Computed values

According to DFT (r2SCAN), Mg2ZrTiO6 (C2/m, monoclinic) (remark: doubtful) has an electron effective mass m* of 1.00 m_0.
According to AM05+U, Cu3VS3Se (R3m, rhombohedral) (-0.75% uniaxial strain along [11-20]) has an average volume per atom of 19.9 Å³/atom.
At the HISS level, Ti2VAu (P42/mmc) shows a theoretical energy band gap of 0.00 eV.
According to N12, Al2B4N5Sb (R3) has a theoretical energy band gap of 2.62 eV.
At the SCAN level, Ga2AlNP2 (Imm2) shows an electron effective mass m* of 0.14 m_0.
According to BEEF-vdW, Li2MgHgN2 (R3m, rhombohedral) has an average volume per atom of 12.2 Å³/atom.
At the r²SCAN+D4 level, PSeCl (P3m1, trigonal) shows a formation enthalpy of -0.22 eV per atom.
At the RS-DDH level, nickel(II) perrhenate (P-3m1, trigonal) (+1% biaxial strain in the (0001) plane) shows a theoretical energy band gap of 5.71 eV.
At the DFT (r2SCAN) level, InGaPSb (R3m, rhombohedral) (remark: without LO-TO splitting) shows a highest-frequency Γ mode without LO–TO splitting of 345 cm^-1.
At the DFT (r2SCAN) level, Cs2KRbAu2P2 (Pm) (remark: doubtful) shows a harmonic mean of the directional hole effective masses of 1.382 m_0.
According to PET-MAD-S 1.6+D3(BJ) (machine-learned potential), MgInAlO4 (R3m, rhombohedral) (+2% uniaxial strain along [0001]) has an E_strained − E_unstrained of 3.072 meV per atom and a longitudinal stress in uniaxial tension (+) or compression (−) of 4.394 GPa.
At the DFT (LDA) level, ordered Hg0.4Zn0.6S (R3m, rhombohedral) shows an average volume per atom of 21.2 Å³/atom.